cobalt metal (P63/mmc), step running along [-12-10] that results from misorientation towards (0001) on the (10-11) surface, (20-23) vicinal slab, no reconstruction, step height 1 layer, terrace width 10.0 Å, short first interlayer spacing on the terrace, second-lowest-energy step-edge termination (PBEsol), minimum coordination number 7 at Co, mean for Co sites of coordination number 9 within 2.92 Å by GGA-PBEsol => displacement Δz from the ideal bulk site along the outward normal of the vicinal surface -0.03 Å, average relative bond-length change Δd/d_bulk -0.7 %, centre of the occupied d band (εd − EF) -2.03 eV, atomic moment μat 1.71 μB
bismuth(III) telluride (R-3m), (0001)-oriented surface, tetradymite structure, 21.0 Å slab, relaxed in the 1×1 cell, cut between atomic planes 2.97 Å apart, with Te outermost on both sides, for the outermost Te atom by r2SCAN+rVV10 => outward displacement from the ideal bulk position 0.00 Å, displacement parallel to the surface from the ideal bulk site 0.00 Å, partial charge from Bader analysis -0.45 e, minimum Te-Bi distance 3.06 Å
aluminium nitride (F-43m), (111)-oriented surface, top N atom on the N termination, 20.2 Å thick (1×1) slab with opposite Al and N terminations, cut between layers 1.89 Å apart and relaxed by r²SCAN (remark: may depend on the slab's thickness) => outward displacement from the ideal bulk position -0.22 Å, displacement parallel to the surface from the ideal bulk site 1.78 Å, partial charge from Bader analysis -1.91 e, minimum N-Al distance 1.829 Å, atomic moment μat 0.42 μB
wolfram (Im-3m), kink in the [1-11]-oriented step on the (110) surface, unreconstructed, from vicinal (11 7 -2), kink spacing 7.3 Å, terrace width 8.7 Å, averaged over W atoms with coordination number 12 (cutoff 3.28 Å) by GGA-PBEsol => displacement Δz from the ideal bulk site along the outward normal of the vicinal surface 0.04 Å, average relative bond-length change Δd/d_bulk -0.3 %, centre of the occupied d band (εd − EF) -2.66 eV
Ir (Fm-3m), kink in the B step (close-packed, with a triangular microfacet) on the (111) surface, unreconstructed, from the vicinal (17 19 9) surface with kinks 12.2 Å apart and terraces 7.8 Å wide, for the Ir atom with 10 neighbours within 3.25 Å by GGA-PBEsol => displacement Δz from the ideal bulk site along the outward normal of the vicinal surface 0.03 Å, average relative bond-length change Δd/d_bulk 0.1 %, centre of the occupied d band (εd − EF) -3.29 eV
TaSi2 (P6222), (0001) surface, C40 structure, 19.7 Å slab, relaxed in the 1×1 cell, cut between atomic planes 2.19 Å apart, with Ta and Si outermost on both sides, for the Ta atom 2.27 Å below the outermost atom by r²SCAN => outward displacement from the ideal bulk position 0.00 Å, displacement parallel to the surface from the ideal bulk site 0.00 Å, partial charge from Bader analysis 0.96 e, minimum Ta-Si distance 2.597 Å
MgAl2O4 (Fd-3m), (311) surface, spinel structure, 14.6 Å slab, relaxed in the 1×1 cell, a cut that shares one atomic plane's atoms between the two sides, with O outermost on both sides, on one of the slab's two faces, for the O atom 1.13 Å below the outermost atom by r²SCAN (remark: may depend on the slab's thickness) => outward displacement from the ideal bulk position -0.11 Å, displacement parallel to the surface from the ideal bulk site 0.32 Å, partial charge from Bader analysis -1.66 e, minimum O-Al distance 1.79 Å
Pt (Fm-3m), step along [010] on the (100) surface, unreconstructed, one layer high, from the vicinal (701) surface with terraces 13.7 Å wide, for the Pt atom with 11 neighbours within 3.32 Å by GGA-PBEsol => displacement Δz from the ideal bulk site along the outward normal of the vicinal surface 0.08 Å, average relative bond-length change Δd/d_bulk -0.1 %, centre of the occupied d band (εd − EF) -3.19 eV